Calculated properties

We ran HSE on CaYIr2Al [C2, No. 5] and found that its mean density of states in a window of roughly ±0.4 eV centred on EF is 0.370 states/eV per atom.
When BaO4 [P2/m, No. 10] is calculated with HSE06+D3(BJ) (remark: doubtful), the theoretical band-gap energy is 1.51 eV.
We ran GGA-PBEsol on Lu4SnC2Bi [P-6m2, No. 187] and found that its lowest optical phonon frequency at Γ (imaginary shown as negative) is 37.98 cm⁻¹.
We ran PET-OMAD-S (machine-learned potential) on NbRuSi [P-6m2, No. 187] and found that its volume per atom is 14.5 A^3/atom.
When Ta4VCN4 [P3m1, No. 156] is calculated with GGA-PBEsol, the mean density of states in a window of roughly ±0.2 eV centred on EF is 0.357 states/eV per atom, the GH is 232.8 GPa, the VRH-averaged elastic modulus E is 569.8 GPa, the stiffness matrix element C11 is 636.8 GPa, the stiffness matrix element C12 is 204.7 GPa and the stiffness matrix element C13 is 145.4 GPa.
When ScAg2Zn3 [P6/mmm, No. 191] is calculated with GGA-PBEsol, the E_f is -0.21 eV per atom.
When Sn6Si3Ge [R3m, No. 160] (-0.5% uniaxial strain along [11-20]) is calculated with HSE, the E_strain is 0.259 meV atom⁻¹ and the longitudinal stress in uniaxial tension (+) or compression (−) is -0.555 GPa.
When SrAg3AlGa [P63/mmc, No. 194] is calculated with HSE, the compression modulus is 62 GPa.